First-principles data

compound; symmetry; case; method; remark; result
Al1 Ba1 H1 Si1; P3m1; -2.4% axial strain along [0001] at fixed cross-section; DFT (PBEsol); -; "average nearest-neighbor distance ⟨d_NN⟩ 2.135 Å; minimum first-shell distance around Si 2.508 Å; largest Si–ligand distance in the first coordination shell 2.508 Å"
La1 Rb1 Se2; R-3m; cell parameters taken from RbLaS2; DFT (PBEsol); -; "average nearest-neighbor distance ⟨d_NN⟩ 3.025 Å; ⟨d⟩ from the Se site to its 3 NNs 2.940 Å"
antifluorite potassium telluride; -; +2% axial strain along [001] at fixed cross-section; DFT (r2SCAN); -; "average nearest-neighbor distance ⟨d_NN⟩ 3.568 Å; minimum first-shell distance around K 3.568 Å; largest K–ligand distance in the first coordination shell 3.568 Å"
Mo1 Ta1 W2; P4/mmm; cell parameters taken from TiTaW2; DFT (PBEsol); -; "average nearest-neighbor distance ⟨d_NN⟩ 2.753 Å; ⟨d⟩ from the Mo site to its 8 NNs 2.753 Å"
As2 B1 Ga1; R3m; (0001) biaxial strain, ε_∥ = +2.4%, ε_⊥ = 0; DFT (r2SCAN); -; "average nearest-neighbor distance ⟨d_NN⟩ 2.204 Å; minimum first-shell distance around As 2.077 Å; largest As–ligand distance in the first coordination shell 2.456 Å"
Al1 As2 Ga2 N1; I-4m2; (001) biaxial strain, ε_∥ = +2%, ε_⊥ = 0; DFT (PBEsol); -; "average nearest-neighbor distance ⟨d_NN⟩ 2.278 Å; minimum first-shell distance around Al 2.428 Å; largest Al–ligand distance in the first coordination shell 2.428 Å"
Mg2 O3 Zn1; I4/mmm; (001) biaxial strain, ε_∥ = +2.25%, ε_⊥ = 0; DFT (PBEsol); -; "average nearest-neighbor distance ⟨d_NN⟩ 2.108 Å; minimum first-shell distance around O 2.094 Å; largest O–ligand distance in the first coordination shell 2.167 Å"
CsAu; Pm-3m; +2.4% biaxial strain in the (110) plane, other dimensions held; DFT (PBEsol); -; "average nearest-neighbor distance ⟨d_NN⟩ 3.623 Å; minimum first-shell distance around Au 3.623 Å; largest Au–ligand distance in the first coordination shell 3.680 Å"
bcc potassium; -; (110) biaxial strain, ε_∥ = -2.4%, ε_⊥ = 0; DFT (PBEsol); -; "average nearest-neighbor distance ⟨d_NN⟩ 4.410 Å; minimum first-shell distance around K 4.410 Å; largest K–ligand distance in the first coordination shell 4.482 Å"
zinc-blende GaSb; F-43m; -3.6% biaxial strain in the (001) plane, other dimensions held; DFT (PBEsol); -; "average nearest-neighbor distance ⟨d_NN⟩ 2.583 Å; minimum first-shell distance around Sb 2.583 Å; largest Sb–ligand distance in the first coordination shell 2.583 Å"
Au1 Ta1; P4/mmm; cell parameters taken from AuCu; DFT (PBEsol); -; "average nearest-neighbor distance ⟨d_NN⟩ 2.687 Å; ⟨d⟩ from the Ta site to its 12 NNs 2.718 Å"
Al2 Ni1 Rh1; P4/mmm; cell parameters taken from TiRhAl2; DFT (PBEsol); -; "average nearest-neighbor distance ⟨d_NN⟩ 2.739 Å; ⟨d⟩ from the Ni site to its 12 NNs 2.740 Å"
fcc iridium; -; shear strain of +2.25% between the [001] and [110] directions; DFT (PBEsol); -; "average nearest-neighbor distance ⟨d_NN⟩ 2.687 Å; minimum first-shell distance around Ir 2.687 Å; largest Ir–ligand distance in the first coordination shell 2.730 Å"
AlB2-type TaB2; P6/mmm; +1.8% shear strain between [1-100] and [0001]; DFT (PBEsol); -; "average nearest-neighbor distance ⟨d_NN⟩ 1.988 Å; minimum first-shell distance around B 1.781 Å; largest B–ligand distance in the first coordination shell 1.782 Å"
beta′-MgAg; -; (110) biaxial strain, ε_∥ = +2.4%, ε_⊥ = 0; DFT (PBEsol); -; "average nearest-neighbor distance ⟨d_NN⟩ 2.867 Å; minimum first-shell distance around Mg 2.867 Å; largest Mg–ligand distance in the first coordination shell 2.912 Å"
Ga2PSb; R-3m; on the lattice of In2PSb; DFT (PBEsol); -; "average nearest-neighbor distance ⟨d_NN⟩ 2.778 Å; ⟨d⟩ from the Ga site to its 6 NNs 2.899 Å"
scandium trialuminide; Pm-3m; cell parameters taken from LiAl3; DFT (PBEsol); -; "average nearest-neighbor distance ⟨d_NN⟩ 2.829 Å; ⟨d⟩ from the Sc site to its 12 NNs 2.829 Å"
As1 B1 Ga1 Sb1; R3m; (0001) biaxial strain, ε_∥ = +2.4%, ε_⊥ = 0; DFT (PBEsol); -; "average nearest-neighbor distance ⟨d_NN⟩ 2.248 Å; minimum first-shell distance around Sb 2.381 Å; largest Sb–ligand distance in the first coordination shell 2.654 Å"
Cd1 Li1 N1; F-43m; cell parameters taken from LiZnN; DFT (PBEsol); -; "average nearest-neighbor distance ⟨d_NN⟩ 2.100 Å; ⟨d⟩ from the Cd site to its 4 NNs 2.100 Å"
NaPCO; R3m; -; DFT (PBEsol); doubtful; "average nearest-neighbor distance ⟨d_NN⟩ 1.667 Å; a-axis length 4.233 Å; lattice parameter c 16.04 Å"
L12 Pd3Sn; Pm-3m; on the lattice of Pd3Pb; DFT (PBEsol); -; "average nearest-neighbor distance ⟨d_NN⟩ 2.855 Å; ⟨d⟩ from the Sn site to its 12 NNs 2.855 Å"
Cu3Sn; P63/mmc; on the lattice of Ni3Sn; DFT (PBEsol); -; "average nearest-neighbor distance ⟨d_NN⟩ 2.521 Å; ⟨d⟩ from the Cu site to its 12 NNs 2.593 Å"
Cu2 Mo1 Ti1; P-6m2; cell parameters taken from TiTaCu2; DFT (r2SCAN); -; "average nearest-neighbor distance ⟨d_NN⟩ 2.743 Å; ⟨d⟩ from the Mo site to its 12 NNs 2.749 Å"
Al2 In1 N3; P3m1; (0001) biaxial strain, ε_∥ = +3%, ε_⊥ = 0; DFT (PBEsol); -; "average nearest-neighbor distance ⟨d_NN⟩ 1.948 Å; minimum first-shell distance around N 1.880 Å; largest N–ligand distance in the first coordination shell 2.196 Å"
Hf2 Pd1; I4/mmm; cell parameters taken from Hf2Cu; DFT (PBEsol); -; "average nearest-neighbor distance ⟨d_NN⟩ 2.821 Å; ⟨d⟩ from the Pd site to its 12 NNs 2.927 Å"
C3 Hf1 Zr2; P-3m1; cell parameters taken from Zr2TiC3; DFT (PBEsol); -; "average nearest-neighbor distance ⟨d_NN⟩ 2.273 Å; ⟨d⟩ from the Hf site to its 6 NNs 2.263 Å"
Li2 O2 Pd1; Immm; -2.25% axial strain along [010] at fixed cross-section; DFT (PBEsol); -; "average nearest-neighbor distance ⟨d_NN⟩ 1.918 Å; minimum first-shell distance around O 1.890 Å; largest O–ligand distance in the first coordination shell 2.036 Å"
LuNiSb; F-43m; on the lattice of ScNiSb; DFT (PBEsol); -; "average nearest-neighbor distance ⟨d_NN⟩ 2.614 Å; ⟨d⟩ from the Lu site to its 4 NNs 2.614 Å"
Al1 B3 N4; P-43m; shear strain of +2.25% between the [110] and [001] directions; DFT (PBEsol); -; "average nearest-neighbor distance ⟨d_NN⟩ 1.624 Å; minimum first-shell distance around B 1.601 Å; largest B–ligand distance in the first coordination shell 1.634 Å"
3C-SiC; F-43m; +2% uniaxial strain along [110], other dimensions held; DFT (PBEsol); -; "average nearest-neighbor distance ⟨d_NN⟩ 1.891 Å; minimum first-shell distance around C 1.891 Å; largest C–ligand distance in the first coordination shell 1.907 Å"
B1 Ga1 P2; P-4m2; cell parameters taken from GaBAs2; DFT (PBEsol); -; "average nearest-neighbor distance ⟨d_NN⟩ 2.208 Å; ⟨d⟩ from the P site to its 4 NNs 2.269 Å"
NaAlSi; P4/nmm; +2% biaxial strain in the (001) plane, other dimensions held; DFT (PBEsol); -; "average nearest-neighbor distance ⟨d_NN⟩ 2.770 Å; minimum first-shell distance around Na 3.148 Å; largest Na–ligand distance in the first coordination shell 3.580 Å"